Q: What does r2SCAN+rVV10 give for an unsupported (110) nanosheet comprising 6 cationic layers of t-ZrO2 (P42/nmc) (indexed on a 3.6 × 3.6 × 5.2 Å cell, 2×1 cell, bare, held to its symmetry) (remark: this method missed its lab check; keeps its phase only while its symmetry is held)?
A: The change from the bulk in the spacing between cation layers 1 and 2 (counted from the surface, mean of both faces) is -3.1 %, the change from the bulk in the spacing between cation layers 2 and 3 (counted from the surface, mean of both faces) is 2.2 % and the change from the bulk in the spacing between cation layers 3 and 4 (counted from the surface, mean of both faces) is -0.1 %.

Q: What does DD-PBE0 give for a single Cl-for-O substitution in an amorphous oxide with cation composition In:Ga:Zn = 1:1:2 (at an O site originally bonded to In at 2.04 Å, Zn at 2.07 Å, Zn at 2.10 Å, In at 2.17 Å, Fermi level at the conduction band minimum, against ½Cl2 and ½O2) (remark: a learned potential made the glass; not checked against measurements; one site in one model; includes a lasting rearrangement of the glass)?
A: The formation energy (charge +1) is 1.21 eV and the formation energy (charge -1) is 1.19 eV.

Task: estimate the r2SCAN meta-GGA result for sphalerite-structure Al0.75Sc0.25N:Gd (8.33 at.% of cations) (stress-free, one quasi-random Al32Sc12Gd4N48 cell) (remark: not checked against measurements).
Answer: lattice constant a 4.573 Å

Q: What does a collision-limit estimate on PBE0-D3(BJ) give for the gas-phase reaction [ZnI2]2 → 2 ZnI2 (remark: not checked against measurements)?
A: The log10 of an upper bound on the high-pressure rate constant in s⁻¹ (200 °C) is 7.3, the log10 of an upper bound on the high-pressure rate constant in s⁻¹ (300 °C) is 8.9 and the log10 of an upper bound on the high-pressure rate constant in s⁻¹ (400 °C) is 10.1.